DFT results

InGaZnO4 in a low-density amorphous state at 5.24 g/cm³, O atom (neighbours Ga at 1.90 Å (which has 4 O), Ga at 1.90 Å (5 O), Zn at 2.03 Å (5 O), Zn at 2.23 Å (4 O); 3.82 Å from the defect) at an O vacancy holding two H (charge 0; as two H on metals; the missing O was bonded to 2 In and 2 Zn; nearest metals In at 1.9 Å, In at 2.2 Å, Zn at 2.3 Å, Zn at 2.3 Å and Ga at 3.4 Å) | LAK ΔSCF on r²SCAN geometries (remark: not checked against measurements; a learned potential made the glass) | core-level O 1s binding-energy shift (relative to its element's mean in the defect-free film) 0.44 eV